First-principles data

crystal & space group & case & method & volume [Å³ per atom] \\
\hline
CsRb3K2As2 & P3m1 & +2% uniaxial strain along [0001] & DFT (r2SCAN) & 42.2 \\
CsK3BeBi2 & R3m & - & DFT (r2SCAN) & 45.1 \\
GdScO2 & R-3m & - & r2SCAN50 & 17.3 \\
CoPt2Cu & P4/mmm & - & DFT (r2SCAN) & 13.4 \\
RbK3AuICl2 & Pm & - & DFT (r2SCAN) & 37.2 \\
HfTaN & P4/nmm & - & HSEsol & 13.8 \\
Ba2YS3 & P-3m1 & - & PET-OMat-S (machine-learned potential) & 28.4 \\
TaNbTi & Imma & - & hybrid DFT (HSE06) & 17.7 \\